PBEsol ΔSCF on HSE06 geometries predicts that a Hf atom (bonded to 1 H at 2.00 Å and 7 O at 2.06 to 2.31 Å; bonded to the added H; 4.1 Å into the monoclinic HfO2 from the interface) at interstitial H (charge -1; 4.5 Å into the monoclinic HfO2 from the interface) in a stack of layer of (001)-oriented m-HfO2 with an amorphous SiO2 underlayer (remark: atoms' shifts narrowly missed their lab check; one small model of the interface; the frozen core made Hf's shifts 21% too large in test molecules) has a Hf 4f core-level shift (CLS) referenced to the same atom in the defect-free cell of -0.47 eV, an initial-state term of ΔE_B(Hf 4f) relative to the same atom in the defect-free model of -0.34 eV and a contribution of final-state screening to the hafnium 4f XPS shift compared with the same atom without the defect of -0.13 eV. PBEsol ΔSCF on r2SCAN geometries gives Ni_i in baddeleyite-type hafnia (charge +2, atom: Hf with 7 O at 2.06 to 2.21 Å and 1 Ni at 2.52 Å, 2.5 Å from the defect) (remark: such values missed their lab check, which had only other elements; the frozen core may make Hf's shifts 10 to 20% too large) a ΔE_B(Hf 4f) relative to the perfect crystal of 0.33 eV. r2SCAN ΔSCF predicts that a Hf atom (bonded to 5 O at 1.94 to 2.14 Å; 2.0 Å from the defect's centre; 3.2 Å into the monoclinic HfO2(010) from the electrode's outer plane) at an O vacancy (2.0 Å into the monoclinic HfO2(010) from the electrode's outer plane) in a stack of monoclinic HfO2(010) sandwiched between TiN(001) electrodes with an excess of 3.7 O atoms/nm² (remark: atoms' shifts narrowly missed their lab check; one small model of the interface; includes a wider rearrangement of the stack; atoms move off their sites; the defect has rebonded away from its first site; without the defect, a final state screened by an electron from the metal, up to 1 eV under the poorly screened one; the frozen core made Hf's shifts 21% too large in test molecules) has a Hf 4f core-level shift (CLS) referenced to the same atom in the defect-free cell of -0.23 eV. HSE06 ΔSCF gives a Hf atom (bonded to 7 O at 2.10 to 2.31 Å; 3.0 Å into the amorphous Hf0.5Zr0.5O2 from the interface) in a stack of Hf0.5Zr0.5O2 on SiO2 (both amorphous) (remark: atoms' shifts narrowly missed their lab check; one small model of the interface; the frozen core made Hf's shifts 21% too large in test molecules) a Hf 4f binding energy shift relative to the average inside the amorphous Hf0.5Zr0.5O2 of 0.27 eV.